crystal; symmetry; functional; remark; result
Be2CuGaSe4; I-42m, No. 121; r2SCAN's bands fitted to HSE06's (with spin-orbit coupling); -; HSE06+SOC band gap of the bands used 2.68 eV
AlMoO3; P21/m, No. 11; r2SCAN+U; -; "r2SCAN+U BTE phonon MFP at 50% thermal conductivity accumulation at 300 K 114.9 nm; four-phonon contribution to the total scattering rate of heat-carrying phonons at 300 K (BTE, r2SCAN+U) 3.8 %"
NaCl-type NTm; -; DFT (r2SCAN); 4f moments left out; magnetic moment 0.00 μB per atom
Zn4TeSe3; P-43m; G0W0 from r2SCAN (with r2SCAN's spin-orbit coupling added); -; "minimum vertical band gap from one-shot GW with spin-orbit coupling 2.20 eV; calculated G₀W₀+SOC gap difference E_g(direct) − E_g(fundamental) 0.00 eV"